First-principles data

| Formula | Functional | Remark | one-step enthalpic barrier at 298 K, measured from the isolated reactants [kJ/mol] |
|---|---|---|---|
| gas-phase reaction InI3 + H2O → InI2(OH) + HI | ωB97M(2)//ωB97M-V | not checked against measurements; the saddle lies below the separated products; the barrier from the reactants' complex may be much higher | 81.5 |